Simulation summary

When Cd3SnSe4 (space group I-42m) (ε_[100] = -1%, uniaxial) is calculated with r2SCAN+D3(BJ), the calculated direct band gap is 1.786 eV.
We ran GGA-PBEsol on NbRhAg2 (space group P4/mmm) (on the lattice of NbRhCo2) and found that its average nearest-neighbor distance ⟨dNN⟩ is 2.596 Å and its mean distance d_avg of the 12 nearest atoms from the Ag site is 2.603 Å.
We ran MACE-MPA-0 (machine-learned potential) on Sr2AuO2Cl (space group R-3m) and found that its Voigt–Reuss–Hill shear modulus is 12.02 GPa, its polycrystalline Young's modulus (Hill) is 33.18 GPa, its C11 is 71.87 GPa, its C12 is 39.07 GPa, its C13 is 29.36 GPa and its C33 is 74.34 GPa.
We ran r2SCAN+SOC on LaAg2Al (space group Fm-3m) and found that its atomic volume is 22 Å^3/atom.